Simulation summary

We ran DD-RSH-CAM on Mg(ClO4)2·4H2O in C2/m and found that its computed energy band gap is 11.28 eV. We ran HSE06 on ReTcTe4 in P-1 and found that its computed energy band gap is 0.62 eV. We ran r²SCAN+U on MnGaAlO$_{4}$ in Imma, #74 and found that its computed energy band gap is 0.98 eV. We ran PBE on LaMgPdHg in Cmc2$_{1}$, #36 and found that its computed energy band gap is 0.00 eV. When RbNbBr6 in R-3 is calculated with r²SCAN+rVV10, the computed energy band gap is 1.73 eV. When NaCaYF$_{6}$ in P3, #143 is calculated with HSE06, the computed energy band gap is 9.95 eV. We ran r²SCAN+U on FeTcF$_{7}$ in P-1, #2 and found that its computed energy band gap is 1.14 eV. When V3O2F4 in P41212 is calculated with r²SCAN+rVV10, the computed energy band gap is 0.29 eV. We ran r2SCAN on TiGe$_{3}$ in Cmcm, #63 and found that its computed energy band gap is 0.00 eV. When tungsten oxytrichloride in P-42$_{1}$m, #113 is calculated with HSE06, the computed energy band gap is 1.43 eV. When CsCuO$_{2}$ in Cmcm, #63 is calculated with DD-r²SCANH with spin-orbit coupling, the computed energy band gap is 4.32 eV. When NaBeP in P4/nmm, #129 is calculated with HSE06, the computed energy band gap is 2.24 eV. When K$_{2}$C$_{3}$O$_{7}$ in C2, #5 is calculated with HSE06, the computed energy band gap is 6.96 eV. When ilmenite-type LiAsO3 in R-3 is calculated with GW (G0W0 from r²SCAN), the computed energy band gap is 6.89 eV. We ran r²SCANh on Pb$_{2}$AlSbO$_{6}$ in Fm-3m, #225 and found that its computed energy band gap is 3.55 eV. When hafnium nitride chloride in R-3m, #166 is calculated with DD-r²SCANH with spin-orbit coupling, the computed energy band gap is 3.84 eV. Experimentally, it has a band gap of 3.5 eV (β, indirect, approximate). When LiBeN in P2$_{1}$/c, #14 is calculated with HSE06, the computed energy band gap is 3.88 eV. We ran r²SCAN+U on Sr2BiCoO6 in P21/c and found that its computed energy band gap is 0.94 eV. When ordered In$_{0.5}$Al$_{0.5}$I$_{2}$ in I4$_{1}$/a, #88 is calculated with optB86b-vdW, the computed energy band gap is 2.26 eV. When SnO(OH)$_{2}$ in Cm, #8 is calculated with HSE06, the computed energy band gap is 4.55 eV. When Ag$_{2}$Ca(CO$_{3}$)$_{2}$ in R-3, #148 is calculated with r2SCAN, the computed energy band gap is 2.00 eV. We ran HSE06 on Zn$_{3}$SnO$_{2}$N$_{2}$ in Pm, #6 and found that its computed energy band gap is 1.02 eV. We ran HSE06 on BaAl$_{2}$Ge$_{2}$ in P-3m1, #164 and found that its computed energy band gap is 0.00 eV. When KCoS$_{2}$ in Cmcm, #63 is calculated with r2SCAN, the computed energy band gap is 0.30 eV. We ran HSE06 on SrCa$_{2}$Br$_{6}$ in R-3, #148 and found that its computed energy band gap is 5.71 eV. When Li$_{5}$TlSe$_{3}$ in Cm, #8 is calculated with HSEsol, the computed energy band gap is 1.96 eV. When PbHg$_{2}$Br$_{2}$ in Pnma, #62 is calculated with r²SCAN+rVV10, the computed energy band gap is 0.00 eV. We ran HSE06 on calcite-type indium borate in R-3c, #167 and found that its computed energy band gap is 4.79 eV. As measured, it has a band gap of 5.3 eV (calcite type, powder). When CsSbSe$_{2}$ in C2/c, #15 is calculated with HSE06, the computed energy band gap is 2.19 eV. When monoclinic GaTe in C2/m is calculated with HSE06, the computed energy band gap is 1.72 eV. In experiments on it, the band gap is 1.8 eV (layered, 0 K). We ran HSE06 on Li$_{2}$MgO$_{2}$ in Fdd2, #43 and found that its computed energy band gap is 5.69 eV. We ran r²SCANh on ZnBeSe$_{2}$ in I-42d, #122 and found that its computed energy band gap is 3.71 eV.